First-principles data

Within RPBE//r²SCAN+rVV10, the removal of one surface atom as Ag(g) on silver (111) surface, bare before adsorption, with 4.6 × 10¹⁴ Cl atoms/cm² adsorbed (cell area 0.86 nm²) (remark: not checked against measurements; an upper bound) is found to have a removal energy at the easiest site found, with any ligands taken from the surface of 2.16 eV.